Calculated properties

Dy2Ru2Sn(001) surface [Immm]; RPBE; RPBE-calculated nitrogen adsorption energy ΔE_N* -0.92 eV
ordered Ca2Ge0.5Si0.5(101) surface [P4/mmm]; RPBE; RPBE-calculated nitrogen adsorption energy ΔE_N* -0.25 eV
ordered In0.5Al0.5Bi [I-42d]; RPBE (remark: relaxed again to a volume 9% larger than its try's); RPBE-calculated nitrogen adsorption energy ΔE_N* 0.83 eV
YSe [R3m], (01-12) surface; RPBE; RPBE-calculated nitrogen adsorption energy ΔE_N* -0.97 eV
ordered Ba0.25Sr0.75Ag [Pm]; RPBE (remark: +0.35 eV on another face); RPBE-calculated nitrogen adsorption energy ΔE_N* -0.15 eV
TiTaSi2 [P21/m], (210) surface; RPBE; RPBE-calculated nitrogen adsorption energy ΔE_N* -0.77 eV
ScZrBi2 [Pmma], (011) surface; RPBE; RPBE-calculated nitrogen adsorption energy ΔE_N* -1.43 eV
NiTiZn2(110) surface [F-43m]; RPBE; RPBE-calculated nitrogen adsorption energy ΔE_N* -1.90 eV